Li2ZnS2 [P3m1] | r2SCANh | volume per atom: 16.5 Å³ per atom
Li6Sn [R-3m] | PBE | volume per atom: 18.7 Å³ per atom
Li2SiTeO6 [P-31c] | HSE06 | computed E_g: 5.75 eV
Ca5Rh9Si4 [P-6m2] | r2SCAN | density: 6.80 g cm⁻³ | formation energy with respect to competing phases: 20 meV/atom | E_coh: 5.14 eV/atom | DOS at the Fermi level: 0.44 per eV per atom
manganese(III) oxide (Mn2O3) [Ia-3] | r2SCAN+U | enthalpy of formation: -2.01 eV/atom [experiment: formation enthalpy = -958 kJ/mol, or -1.99 eV/atom (cubic, 298 K)]
Hf3Co2IrSn3 [P-62m] | r2SCAN | density: 12.27 g cm⁻³ | formation energy with respect to competing phases: 51 meV/atom | E_coh: 5.52 eV/atom | DOS at the Fermi level: 0.21 per eV per atom
Cu3MoI3Cl3 [R-3] | r2SCAN+rVV10 | density: 4.62 g cm⁻³ | formation energy with respect to competing phases: 147 meV/atom | E_coh: 3.14 eV/atom
Tc3Rh [P6_3/mmc] | r2SCAN | density: 11.73 g cm⁻³ | formation energy with respect to competing phases: -76 meV/atom | E_coh: 6.23 eV/atom | DOS at the Fermi level: 0.88 per eV per atom